First-principles data

1. amorphous InGaZnO4 with 6.9 OH per 100 Å² of surface, tricarbonyl(trimethylenemethane)ruthenium adsorbed on a full inhibitor layer of (dimethylamino)trimethylsilane (bound by SiMe3(NMe2) + H* → SiC3H9* + C2H7N; 3.4 per nm²), supercell area 1.16 nm², p_gas = 10 Pa: transition-state theory on r²SCAN+rVV10 (remark: not checked against measurements; one patch of a glass that a learned potential made; the slab has a lower form; with estimated vibrations) common logarithm of the fraction of sites occupied by the intact molecule at equilibrium at 250 °C, disregarding reactions -10.5